First-principles data

| crystal | symmetry | system | theory | result |
|---|---|---|---|---|
| Pt5CuAl4 | P4/mmm | on the lattice of Ni5CuAl4 | DFT-r2SCAN | average nearest-neighbour interatomic distance 2.456 Å; average distance from the Pt site to its first coordination shell 2.609 Å |
| ordered RbTe₀.₅Se₀.₅S₂ | #1 | +2.4% uniaxial strain along [001], other dimensions held | DFT-HSE06 | average nearest-neighbour interatomic distance 2.463 Å; min. Te–1NN distance 2.585 Å; maximum first-shell bond length around tellurium 2.840 Å |
| Cu₂O₅Ru | #107 | -2.4% biaxial strain in the (001) plane, other dimensions held | rev-vdW-DF2 | average nearest-neighbour interatomic distance 1.841 Å; min. Cu–1NN distance 1.897 Å; maximum first-shell bond length around copper 1.898 Å |
| ordered In₀.₂Al₀.₈P₀.₂Sb₀.₈ | #160 | on the lattice of GaAl4PSb4 | DFT-r2SCAN | average nearest-neighbour interatomic distance 2.566 Å; average distance from the In site to its 4 nearest neighbors 2.727 Å |
| Rb2PbHfSe4 | P2/m | on the lattice of K2PbHfSe4 | DFT-PBEsol | average nearest-neighbour interatomic distance 2.861 Å; average distance from the Rb site to its 6 nearest neighbors 3.309 Å |
| RuCuO3 | R-3 | on the lattice of FeCuO3 | DFT-PBEsol | average nearest-neighbour interatomic distance 1.891 Å; average distance from the Ru site to its 6 nearest neighbors 1.949 Å |
| ordered Mg₀.₇₅Zn₀.₂₅Se₀.₇₅Te₀.₂₅ | #25 | on the lattice of Cd3ZnSe3Te | DFT-PBEsol | average nearest-neighbour interatomic distance 2.602 Å; average distance from the Mg site to its 4 nearest neighbors 2.649 Å |
| Ni7Ga | I4/mmm | on the lattice of Fe7Ga | DFT-PBEsol | average nearest-neighbour interatomic distance 2.422 Å; average distance from the Ni site to its first coordination shell 2.556 Å |